First-principles data

Ti2FeRh in Fm-3m, #225 was studied in GGA-PBEsol, where its mean density of states in a window of roughly ±0.4 eV centred on EF equals 0.970 states/eV per atom, its spin polarisation near the Fermi level equals 19.27 %, its largest single-site spin moment (m_max) equals 0.747 μ_B, its magnetocrystalline anisotropy energy (positive for an easy axis) equals 0.000 meV/atom, its magnetocrystalline anisotropy energy density (positive for an easy axis) equals 0.000 MJ/m³ and its orbital magnetic moment μL of the most magnetic species equals 0.009 μ_B.

Cu2GeS3 in Imm2, #44 was studied in r²SCAN, where its mean density of states in a window of roughly ±0.4 eV centred on EF equals 0.108 states/eV per atom.

Ag2Cd2InGa in Pm, #6 was studied in SCAN+rVV10, where its mean density of states in a window of roughly ±0.4 eV centred on EF equals 0.296 states/eV per atom.

Within r²SCAN, Hf3SnN in Cmcm, #63 is found to have a mean density of states in a window of roughly ±0.4 eV centred on EF of 0.455 states/eV per atom.

CoPd3 in P63/mmc was studied in HSE, where its mean density of states in a window of roughly ±0.4 eV centred on EF equals 0.689 states/eV per atom, its spin polarisation near the Fermi level equals -70.71 % and its largest single-site spin moment (m_max) equals 2.472 μ_B. As measured, CoPd3 (phase not stated) has an ordered moment of 2 μB (for Co, neutron diffraction).

Fe2Ga in P-3m1, #164 was studied in LDA, where its mean density of states in a window of roughly ±0.4 eV centred on EF equals 0.652 states/eV per atom, its spin polarisation near the Fermi level equals -19.78 %, its largest single-site spin moment (m_max) equals 2.092 μ_B, its magnetocrystalline anisotropy energy (positive for an easy axis) equals -0.052 meV/atom, its magnetocrystalline anisotropy energy density (positive for an easy axis) equals -0.731 MJ/m³ and its orbital magnetic moment μL of the most magnetic species equals 0.044 μ_B.

Within r²SCAN, TaVMo2Mn2Ge2 in P-4m2, #115 ((1,1) superlattice) (remark: doubtful) is found to have a mean density of states in a window of roughly ±0.4 eV centred on EF of 0.515 states/eV per atom, a spin polarisation near the Fermi level of -81.21 % and a largest single-site spin moment (m_max) of 2.232 μ_B.

TaSe2 in R-3m was studied in r2SCAN+D3(BJ), where its mean density of states in a window of roughly ±0.4 eV centred on EF equals 0.470 states/eV per atom.

Nb3Ti2Mo2 in R-3m, #166 was studied in HISS, where its mean density of states in a window of roughly ±0.4 eV centred on EF equals 0.803 states/eV per atom.

Within GGA-PBEsol, Sr2CdNBi in P4/mmm, #123 is found to have a mean density of states in a window of roughly ±0.4 eV centred on EF of 0.200 states/eV per atom.

Ti2CuAl2 in I4mm, #107 was studied in GAM, where its mean density of states in a window of roughly ±0.4 eV centred on EF equals 0.713 states/eV per atom.

Within GGA-PBEsol, MnV2Mo in Immm, #71 is found to have a mean density of states in a window of roughly ±0.4 eV centred on EF of 0.724 states/eV per atom.

Within optB86b-vdW, HfZrNb2 in Cmm2, #35 is found to have a mean density of states in a window of roughly ±0.4 eV centred on EF of 1.478 states/eV per atom.

SrAuSn2 in Cmcm, #63 was studied in N12, where its mean density of states in a window of roughly ±0.4 eV centred on EF equals 0.361 states/eV per atom.

Within GGA-PBEsol, Cu2SnSb in P-6m2, #187 is found to have a mean density of states in a window of roughly ±0.4 eV centred on EF of 0.368 states/eV per atom.

Within GGA-PBEsol, Ag3In in I4/mmm, #139 is found to have a mean density of states in a window of roughly ±0.4 eV centred on EF of 0.285 states/eV per atom.

Within HSE, Ir4GaSn2Pb in P-6m2, #187 ((1,1) superlattice) is found to have a mean density of states in a window of roughly ±0.4 eV centred on EF of 0.306 states/eV per atom.

Within r²SCAN, La2NiPtCu4 in Pm (1 + 1 superlattice) is found to have a mean density of states in a window of roughly ±0.4 eV centred on EF of 0.487 states/eV per atom.

CsCl-type PdAl was studied in SG4, where its mean density of states in a window of roughly ±0.4 eV centred on EF equals 0.323 states/eV per atom.

Within r2SCAN+rVV10, HfZrCSe in P-6m2, #187 is found to have a mean density of states in a window of roughly ±0.4 eV centred on EF of 0.212 states/eV per atom.

Within r²SCAN, NiAs-type AlP in P63/mmc is found to have a mean density of states in a window of roughly ±0.4 eV centred on EF of 0.152 states/eV per atom, a Voigt–Reuss–Hill shear modulus of 55.46 GPa, a polycrystalline Young's modulus (Hill) of 143.1 GPa, an elastic tensor component C11 of 198.8 GPa, an elastic tensor component C12 of 74.56 GPa and an elastic tensor component C13 of 63.05 GPa.

LaAuIn3 in I4mm, #107 was studied in GGA-PBEsol, where its mean density of states in a window of roughly ±0.4 eV centred on EF equals 0.332 states/eV per atom, its Voigt–Reuss–Hill shear modulus equals 26.53 GPa, its polycrystalline Young's modulus (Hill) equals 71.07 GPa, its elastic tensor component C11 equals 95.52 GPa, its elastic tensor component C12 equals 55.73 GPa and its elastic tensor component C13 equals 65.06 GPa.

Within r²SCAN, Al6BiSbTe4 in P4/mmm, #123 ((1,1) superlattice) is found to have a mean density of states in a window of roughly ±0.4 eV centred on EF of 0.324 states/eV per atom.

Within MS2, In2AlGaN3As in P3m1, #156 ((1,1) superlattice) is found to have a mean density of states in a window of roughly ±0.4 eV centred on EF of 0.073 states/eV per atom.